Calculated properties

rhombohedral KNbO3 (R3m), Ag substituting for Nb, 1 in 7 | DD-PBE0 | computed max. energy gap near EF 1.935 eV | computed energy of the lowest unoccupied state relative to the highest occupied state 1.809 eV
Ga4Al3As7 (P1) | TPSSh | computed max. energy gap near EF 1.973 eV | computed energy of the lowest unoccupied state relative to the highest occupied state 1.973 eV
Pb2TeO5 (P-1) | M06-SX | computed max. energy gap near EF 3.370 eV | computed energy of the lowest unoccupied state relative to the highest occupied state 3.370 eV
Li2Ag2TiS4 (I-42m) | RS-DDH | computed max. energy gap near EF 2.905 eV | computed energy of the lowest unoccupied state relative to the highest occupied state 2.905 eV
Sr4HfO6 (R-3c), v_Hf^{0} defect, 44 atoms per supercell | PBEsol0 | computed max. energy gap near EF 3.655 eV | computed energy of the lowest unoccupied state relative to the highest occupied state 1.139 eV | net spin magnetic moment per cell 4 μB | highest spin magnetic moment among all atomic sites 0.620 μB
ilmenite-type magnesium titanate, Rh_Ti defect, 1 out of 8 | r²SCAN (remark: doubtful: the run may have ended in a false, metastable or unconverged electronic or spin state) | computed max. energy gap near EF 2.301 eV | computed energy of the lowest unoccupied state relative to the highest occupied state 0.000 eV [expt.: undoped MgTiO3 (geikielite, R-3): band gap = 3.7 eV]
delafossite YCuO2 (R-3m), Ta_Y defect, 1 out of 7 | PBEsol+U (remark: doubtful: the moment doesn't fit the electron count, so bands are partly filled on this k-mesh) | computed max. energy gap near EF 2.413 eV | computed energy of the lowest unoccupied state relative to the highest occupied state 0.000 eV [expt.: undoped YCuO2 (phase not stated): optical gap = 3.5 eV]
Y2LuScO6 (P-6m2), v_O^{0} defect (next to 3 Sc), 30 atoms per supercell | HSE06 | computed max. energy gap near EF 2.332 eV | computed energy of the lowest unoccupied state relative to the highest occupied state 1.716 eV